Simulation summary

* Nb5Sn [Cmmm]: DFT-PBEsol elastic-constant Debye temperature T_D 313.3 K
* Ru4Zn2GaGe [P4/mmm, no. 123], neutral antisite Ge on the Ru sublattice (Ge_{Ru}), 32 atoms per supercell: MS1 average DOS within approximately ±0.4 eV of the Fermi level 0.792 states/eV per atom
* In2Ga2PAs3 [Pm, no. 6]: DD-r2SCANH computed widest DOS gap near the Fermi level E_F 0.925 eV, computed HOMO-LUMO energy gap ΔE_HL 0.925 eV
* molybdenum phosphide [I41md, no. 109], (1 1 0) facet, 5.6 Å thick film: DFT-PBEsol average DOS within approximately ±0.2 eV of the Fermi level 1.067 states/eV per atom
* NbCo4Ni [F-43m, no. 216], neutral antisite Ni on the Co sublattice (Ni_{Co}), 24 atoms per supercell: DFT-r2SCAN average outward displacement of the defect's nearest neighbors 0.007 Å, maximum atomic displacement in the host lattice 0.059 Å
* HgZn2Te3 [Pm, no. 6], neutral Zn-site vacancy (V_{Zn}) (site 4 of 4), 24-atom cell, chemical potentials of the pure elements: DFT-PBEsol formation energy 1.94 eV
* GaAl4As5 [I-4m2, no. 119], (1 0 0) facet, 4.0 Å thick film: DFT-PBEsol γ_surf 0.65 J m⁻²
* Zr3In2Al [P4/mmm, no. 123]: BEEF-vdW average DOS within approximately ±0.2 eV of the Fermi level 0.761 states/eV per atom
* Zr2TaSe6, neutral Zr vacancy in a sheet, 36-atom cell: DFT-r2SCAN average DOS within approximately ±0.4 eV of the Fermi level 0.084 states/eV per atom
* Zr4RhGe [I422], (100) surface, 13.1 Å film: DFT-PBEsol γ_surf 2.16 J m⁻²
* MgCe6Sn [P4/mmm]: PBEsol+SOC computed E_g 0.00 eV
* neptunium monosulfide [Pm-3m, no. 221]: DFT-HSE06 highest spin magnetic moment among all atomic sites 3.989 μ_B; vs experimental value: NpS (NaCl type, Fm-3m): ordered moment = 0.9 μB (for Np)
* In8Te2Se3S3, As-on-Se substitution (As_{Se}) (site 3 of 3) in a sheet, sublattice concentration 1/6: DFT (LDA) computed widest DOS gap near the Fermi level E_F 1.110 eV, computed HOMO-LUMO energy gap ΔE_HL 0.000 eV
* half-Heusler TiPdGe, neutral antisite Ti on the Ge sublattice (Ti_{Ge}), 24 atoms per supercell: DFT-HSE06 computed widest DOS gap near the Fermi level E_F 0.983 eV, computed HOMO-LUMO energy gap ΔE_HL 0.983 eV
* L12 uranium trialuminide, Si-on-Al substitution (Si_{Al}), sublattice concentration 1/24: AM05+SOC (remark: not the ground state) average DOS within approximately ±0.4 eV of the Fermi level 1.532 states/eV per atom, highest spin magnetic moment among all atomic sites 1.398 μ_B, magnitude of the largest atomic orbital magnetic moment 1.481 μ_B
* RhPd2In6 [P-3m1, no. 164], (0001) facet, 10.8 Å thick film: MS1 (remark: doubtful) average DOS within approximately ±0.2 eV of the Fermi level 0.482 states/eV per atom
* HgPF6Br, 2D sheet: DFT-PBEsol (remark: doubtful) conduction band minimum below the vacuum level 7.40 eV
* GeSi3 [Pmmn], (001) surface, 5.5 Å film, hydrogen-capped: DFT-PBEsol conduction band minimum below the vacuum level 3.35 eV
* CsInBr3 [R-3, no. 148]: DFT-PBEsol volume per atom 36.7 Å³ per atom
* WTe2 [Pmn21]: vdW-DF2 average DOS within approximately ±0.4 eV of the Fermi level 0.271 states/eV per atom
* bixbyite gadolinia, Rh-on-Gd substitution (Rh_{Gd}) (site 1 of 2), sublattice concentration 1/16: DFT-PBEsol lattice constant a 10.64 Å, average bond length at the dopant site (6 nearest neighbors) 2.119 Å, per-atom volume change ΔV/V_0 -2.219 %
* Nb2Ir2GaBi [Fdd2, no. 43]: DFT-HSE06 computed widest DOS gap near the Fermi level E_F 1.100 eV, computed HOMO-LUMO energy gap ΔE_HL 1.100 eV
* Ba2AuSb [Fm-3m, no. 225], (1 1 0) facet, 14.3 Å thick film: r2SCAN+D3(BJ) γ_surf 0.63 J m⁻²
* Hf3VC4 [Pm-3m, no. 221], Zr-on-Hf substitution (Zr_{Hf}), sublattice concentration 1/12: DFT-HSE06 average DOS within approximately ±0.4 eV of the Fermi level 0.244 states/eV per atom